DFT results

According to LDA on PBEsol geometries, antisite disorder in TiSi (Pnma) (long-range order parameter 0.50, where 1 is ordered and 0 random, begun with parallel moments) (remark: the lattice partly rebuilt itself on relaxing; a cell changed shape, which a film might not allow; relaxed without spin) has a density of states at the Fermi level of 0.71 states/(eV atom) and an energy above the perfect crystal of 0.372 eV/atom.